Computed values

r²SCAN run on α-quartz SiO2 (P3221), C on Si's site next to interstitial K, charge +1 finished: O Bader charge (mean of 2 atoms, 1.3 Å from defect centre) = -1.40 e, net Bader charge of one oxygen atom located 2.4 Å from the centre of the defect = -1.39 e, net Bader charge of one oxygen atom located 2.6 Å from the centre of the defect = -1.38 e, net Bader charge of one silicon atom located 2.6 Å from the centre of the defect = 3.23 e, net Bader charge of one silicon atom located 2.8 Å from the centre of the defect = 3.23 e, net Bader charge of one oxygen atom located 3.0 Å from the centre of the defect = -1.62 e
r²SCAN run on monoclinic hafnium dioxide, oxygen–silicon complex (O_i–Si_Hf), q = -2, 3-fold coordinated O site, host O–Hf bond lengths 2.04–2.14 Å finished: net Bader charge of one oxygen atom located 0.5 Å from the centre of the defect = -1.32 e, net Bader charge of one hafnium atom located 1.7 Å from the centre of the defect = 2.63 e, net Bader charge of one oxygen atom located 2.2 Å from the centre of the defect = -1.45 e, O Bader charge (mean of 2 atoms, 2.3 Å from defect centre) = -1.33 e, Hf Bader charge (mean of 3 atoms, 2.4 Å from defect centre) = 2.65 e, net Bader charge of one oxygen atom located 2.5 Å from the centre of the defect = -1.28 e